- Zr5SSe9 (P3m1): HSEsol calculated direct band gap 1.605 eV
- NaLi3Nb4O12 (Im-3m): AM05 (remark: doubtful: it includes the strain energy of another functional's geometry) E_f -2.4 eV/atom
- Ti4PbSiN2 (P-6m2): DFT-HSE06 density of states within about 0.2 eV of the Fermi energy 0.514 states/eV per atom
- ordered Al₀.₆₂₅Ga₀.₃₇₅N (C222, No. 21), uniaxial [100] strain of -1.5%: DFT-HSE06 calculated band-gap energy 3.7 eV
- C40 TiSi2 (P6222), at 1.5 GPa: DFT-HSE06 density of states within about 0.2 eV of the Fermi energy 0.304 states/eV per atom
- AgF₆Ru (P3̄1c, No. 163): DFT-HSE06 (remark: doubtful) m_h* (harmonic average over directions) 3.098 m0
- SbS2 (C2/m), +3% biaxial strain in the (001) plane: GLLB-SC calculated direct band gap 1.963 eV
- ordered MgGeP₁.₅As₀.₅ (Pm, No. 6), P1-ordered, unlike-pair fraction 58%: DFT-PBEsol ΔE relative to the C2 configuration 76.16 meV atom⁻¹